Simulation summary

DFT (PBEsol) gives Cr₂HfZr₃N₆ (space group P6̄2m) a density of states within about 0.4 eV of the Fermi energy of 0.586 states/eV per atom, a spin polarization ratio near the Fermi energy of 26.11 %, a maximum spin magnetic moment on a single atom of 1.153 μ_B and an E_mix (ref. ZrHfN₂ and ZrCrN₂, both P6̄m2) of 0.190 meV/atom.